r²SCAN+D3(BJ) gives 1T-NbSe$_2$ a density of states within about 0.2 eV of the Fermi energy of 0.596 states/eV per atom, a mean carrier speed at the Fermi energy of 4.573 10⁵ m/s, a G$_H$ of 30.13 GPa, a Young's modulus E in the Hill approximation of 73.37 GPa, a C$_{11}$ of 137.3 GPa and a C$_{12}$ of 28.90 GPa.